Computed values

hexagonal Re<sub>3</sub>Ru<sub>4</sub>Pt (P-6m2, No. 187)
functional: DFT-r2SCAN
bulk modulus B: 358 GPa

KCaCdAlS4 (Pc)
functional: DFT-r2SCAN
electronic contribution to the dielectric constant: 4.27
lowest zone-center optical phonon frequency: 54 1/cm
highest zone-centre vibrational frequency including the LO shift: 494 1/cm
average frequency of the IR-active modes: 167 1/cm

cubic perovskite KTaO<sub>3</sub>
functional: r2SCAN, without spin-orbit coupling, averaged at 300 K, over all directions
avg. m<sub>h</sub>*: 2.02 mₑ

orthorhombic Li<sub>3</sub>CdZn<sub>2</sub>In<sub>3</sub>As<sub>3</sub>P<sub>3</sub> (Pmm2, No. 25), carriers: both
functional: DFT-HSE06
HSE06 conduction-band effective mass in the light-mass direction: 0.08 mₑ
maximum eigenvalue of the electron effective mass tensor at the HSE06 level: 0.10 mₑ
conduction-band DOS effective mass from HSE06: 0.08 mₑ
assured m*<sub>DOS</sub>,e (HSE06): 0.08 mₑ
HSE06 Fermi surface complexity factor for electrons: 0.9
assured HSE06 conduction-band complexity factor: 0.9